DFT (r2SCAN) predicts that Mn5Co2Al [P4/mmm] has an atomic volume of 13.1 Å^3/atom.

r²SCAN+rVV10 gives orthorhombic ZnAl2TaS6 [Imma] an atomic volume of 18.6 Å^3/atom.